First-principles data

[r2SCAN+rVV10] P63/mmc Sr(0001) on R-3m NaRhO2(10-14) (remark: this method failed a lab check: work of separation): work of separation = 1.93 J m-2
[r²SCAN] AlLaO6ScY (001) surface in P42/n: specific surface energy = 1.92 J m-2
[r2SCAN with HSE06 band edges] IrNi/a-HfO2 interface (remark: a learned potential made the glass; doubtful): p-type barrier height = 3.29 eV
[r2SCAN+rVV10 with HSE06 band edges] Fm-3m Co2MnGe(110) on Pm-3m SrTiO3(100), fit 3 (remark: this method failed a lab check: a barrier's change between two metals on one substrate): n-type barrier height = 0.300 eV, p-type barrier height = 3.04 eV